DFT results

When the (001) surface of CaB2O4 (Pbcn) is calculated with r2SCAN, the surface formation energy is 0.4 J m-2. We ran r2SCANh on SrCa3La2Bi2O12 (P1) and found that its total magnetic moment per atom is 0.0 μB per atom. When La$_{2}$CdSi$_{2}$ (P4/mbm) is calculated with r2SCAN, the intrinsic resistivity at 300 K is 73 μΩ-cm. We ran r2SCAN+rVV10 on the ordered In$_{0.75}$Al$_{0.25}$Sb(310) surface (P-43m) (remark: perhaps lowered by a distortion) and found that its surface formation energy is 0.5 J m-2. When Ti$_{2}$Ta$_{2}$C$_{3}$ (R-3m) (spin-orbit: if heavy) is calculated with the Boltzmann equation for a metal (r2SCAN, scaled by Ziman's formula, with PBEsol's spin-orbit correction), the electrical resistivity due to phonon scattering at 77 K in the Ziman approximation, using r2SCAN with any correction for spin-orbit interaction is 1.46 μΩ-cm. When the NbO$_{2}$(011) surface (P2$_{1}$/c) is calculated with r2SCAN+rVV10, the surface formation energy is 1.4 J m-2. When alpha-CaAlF5 (C2/c) is calculated with r2SCAN, the volumetric mass density is 2.94 g/cm³, the energy above the convex hull of competing phases is 5 meV atom⁻¹ and the cohesive energy (E$_{coh}$) is 5.46 eV per atom. When Nb2C (P-3m1) is calculated with r2SCAN, the average volume per atom is 14 Å^3/atom. We ran HSE06 with independent particles on MgCr$_{2}$Se$_{4}$ (C2/m) (wavelength: 193) and found that its linear absorption coefficient at a wavelength of 193 nm from HSE06 hybrid-functional bands is 99.22 per μm and its electronic dielectric constant ε$_{∞}$ (HSE06, IPA) is 8.40. We ran r2SCAN on the La$_{2}$Pt$_{3}$Ge(0001) surface (R-3m) and found that its workfunction is 2.3 eV. When HfTa3C2 (P-3m1) is calculated with r2SCAN, the formation energy per atom is -0.6 eV per atom. When Fe$_{8}$Co$_{2}$Ga (C2/m) (gap: HSE06) is calculated with Meep, on r2SCAN, the mask's best-focus shift between two pitches is 9.5 nm and the photomask dense-line image contrast is 95.8 %. When HfTiN (Cmmm) is calculated with r2SCAN, Reuss's bound at 300 K, the bulk modulus in the Reuss approximation at room temperature from the r2SCAN meta-GGA is 200.1 GPa. We ran r2SCAN on the BaGa$_{2}$As$_{2}$(001) surface (P2/m) and found that its surface formation energy is 0.5 J m-2. When tetragonal V$_{5}$Si$_{3}$ is calculated with r2SCAN, the formation energy per atom is -0.6 eV per atom. When V5Si3 (I4/mcm) is measured, the formation enthalpy is -115 kcal/mol (tetragonal, 298 K). We ran r2SCAN on AgAu5Si (P4/mmm) and found that its intermediate principal plasma energy normalized to the largest is 1, its solar absorptance of a flat surface is 24 %, its visible light transmittance of a film 10 nm thick is 36 %, its −ε$_{1}$/ε$_{2}$ at 633 nm is 1.51, its R at 633 nm is 79 % and its ΔR between polarizations at 633 nm is 3 points.